Simulation summary

* F₂ on dehydrated amorphous SiO₂ with strained, exposed Si and 1.4 free OH/nm², coverage 0.69 × 10¹⁴ cm⁻², molecular state: r²SCAN+rVV10 (remark: one small patch, and a learned potential made the glass; the surface is metastable, as it has a lower form; at best metastable, as a reacted form is lower in r2SCAN+rVV10) E_def,surf 0.00 eV, ΔE_def of the adsorbate 0.00 eV, interaction energy between the deformed adsorbate and the deformed surface -0.29 eV, change in nonlocal dispersion energy on adsorption -0.16 eV, zero-point vibrational energy difference upon adsorption 0.02 eV, maximum adsorbate vibrational wavenumber (harmonic approximation) 978 1/cm
* HCHO adsorbed on bare Si(100), with buckled dimers (p(2×2)), coverage 0.85 per nm², intact: r²SCAN+rVV10 E_def,surf 0.35 eV, ΔE_def of the adsorbate 2.58 eV, interaction energy between the deformed adsorbate and the deformed surface -5.61 eV, change in nonlocal dispersion energy on adsorption -0.13 eV, zero-point vibrational energy difference upon adsorption 0.11 eV, maximum adsorbate vibrational wavenumber (harmonic approximation) 3085 1/cm